First-principles data

orthorhombic NaAuO2 in Cmcm; PBEsol; formation energy -0.78 eV atom⁻¹
orthorhombic ZrAl2Si in Cmcm; rev-vdW-DF2; formation energy -0.42 eV atom⁻¹
monoclinic ordered Ba2Si0.75Ge0.25O4 in Pm; SevenNet-0 (machine-learned potential); formation energy -2.89 eV atom⁻¹
orthorhombic LaYRhGe in Amm2; PBEsol; formation energy -0.82 eV atom⁻¹
CsKBr2 in Fm-3m; LDA; formation energy -1.99 eV atom⁻¹
tetragonal VNb2Pt in P42/mmc; HSE06 (remark: doubtful: it includes the strain energy of another functional's geometry); formation energy -0.51 eV atom⁻¹
monoclinic MgCd3OTe3 in Pm; MACE-MPA-0 (machine-learned potential); formation energy -0.71 eV atom⁻¹
trigonal Hf3MoAl2 in P-3m1; r²SCAN; formation energy -0.38 eV atom⁻¹
rhombohedral BaIrNiZn in R3m; LDA; formation energy -0.19 eV atom⁻¹
tetragonal FrRbK2OCl2 in I4mm; r²SCAN; formation energy -1.75 eV atom⁻¹
KAlSiO4 in I-4; PBEsol; formation energy -2.84 eV atom⁻¹; vs expt.: KAlSiO4 (kaliophilite): formation enthalpy = -2121.9 kJ/mol, or -3.1418 eV/atom (298.15 K)
tetragonal Na2ZnSiSe4 in I-4; r²SCAN; formation energy -0.95 eV atom⁻¹